Simulation summary

The ligand transfer F* + SiBr4 → Br* + SiFBr3, which hands Br to a top Al atom (originally bonded to 4 F and 2 O) on amorphous AlOF (1.39 nm² cell) was studied in r2SCAN+rVV10 (remark: one site of one small amorphous model; the starting site has a lower form), where its Bader charge of the reacting Al atom at the transition state equals 2.62 e, its Bader charge of the reacting F atom at the transition state equals -0.92 e, its Bader charge of the reacting Si atom at the transition state equals 2.71 e and its Bader charge of the reacting Br atom at the transition state equals -0.63 e.